DFT results

PBEsol predicts that an adsorbed Mo atom on the mixed Mo/Si termination of C11b MoSi2(103) (ideal cut) (remark: the same calculation in r2SCAN missed its lab check on pure metals' adatoms; its lowest form is Mo on Si's site plus Si adatom; a lower path may exist; this ideal face wouldn't be stable in equilibrium; may not be converged with the cell's size) has an Arrhenius activation energy for diffusion (formation + migration) at right angles to [010], stoichiometric material at 300 °C of 3.79 eV.